According to PBEsol on HSE06 geometries, the Ta_Hf–Ba_Hf pair in monoclinic hafnium oxide (P2_1/c) (charge 0, spin 1/2, about C1 symmetry, nucleus: Hf with 7 O at 1.97 to 2.45 Å, 2.27 Å from the atom with the most spin) (remark: this charge is never the stable one; the isotropic part lacks core polarization) has an isotropic component of the ¹⁷⁷Hf hyperfine tensor of -16.2 MHz and a dipolar ¹⁷⁷Hf hyperfine coupling constant T (A∥ = a_iso + 2T) of -0.38 MHz.